Calculations on Na4PuHf3S8 in R-3m with r2SCAN yield a volume per atom of 20 Å3/atom.
With r2SCAN, we obtain for Sc2 Zn1 Zr2 in I4/mmm a modulus of the zirconium nuclear quadrupole coupling e²Qq/h of 1.10 MHz, a maximum zirconium nuclear quadrupole resonance (NQR) frequency of 0.331 MHz, a principal component of the electric field gradient at the zinc site of -2.28 ×10²¹ V/m², a zinc electric field gradient (EFG) asymmetry parameter of 0.00, a modulus of the zinc nuclear quadrupole coupling e²Qq/h of 6.73 MHz and a maximum zinc nuclear quadrupole resonance (NQR) frequency of 2.02 MHz.